crystal	case	theory	remark	ΔE‡ relative to the adsorbed reactants [eV]	ETS relative to the separated reactants [eV]	reverse activation energy relative to the adsorbed products [eV]	overall activation energy (maximum energy increase from any state to any later state, including desorption) [eV]
α-cristobalite SiO₂(101) with a single-silanol surface concentration of 4.9 × 10¹⁴ cm⁻²	reaction O-Ta(NMe2)4* + H2 → O-TaH(NMe2)3* + HNMe2 (co-reactant's ligand exchange; following O-H* + Ta(NMe2)5 → O-Ta(NMe2)4* + HNMe2; the grafted Ta is bonded to one O of the surface), 1.63 nm² cell	HSE06-D3(BJ)//r²SCAN+rVV10	r2SCAN+rVV10 missed its lab check on barriers	0.94	0.87	1.12	0.94